Simulation summary

r²SCAN+rVV10 run on fluorinated silicate glass (SiOF) containing 7 at.% F (Si36F8O68 cell), reaction Si-O + HBr → Si-Br + H-O of one molecule with one Si-O bond, at one 1.62 Å bond picked for a low transition state, with the attacked Si bonded to 1 F and 3 O, and the leaving O to 2 Si at an angle of 133° to the bond, with the molecule beside it, before it reacts (remark: the glass is a bond-switching model) finished: Si–O distance (attacked atom to leaving atom) = 1.62 angstrom, separation between the Si under attack and the incoming molecule's Br = 3.93 angstrom, Br(molecule)–H(transferred) distance = 1.43 angstrom, separation between the departing oxygen and the hydrogen being transferred = 4.28 angstrom
r²SCAN+rVV10 run on (001)-oriented polar orthorhombic Hf0.5Zr0.5O2 film (space group Pca2_1) between two short-circuited TaC(110) electrodes, 8 cation planes thick, ordered alloy, rock-salt TaC strained to fit the film, abrupt single-domain model, polarization counted from cubic fluorite, at the interface that the polarization points toward (remark: not checked against measurements; the film reconstructed here) finished: interface distance d from the film's terminal cations to the electrode's first atomic layer = 2.14 angstrom, buckling Δz of the first electrode plane = 0.46 angstrom, area-normalized Bader charge of the adjacent half-electrode = 0.45 e/nm², average Bader charge per O atom in the film's outermost O layer = -1.34 e, maximum height of the film's O atoms above its outermost cation plane = 0.83 angstrom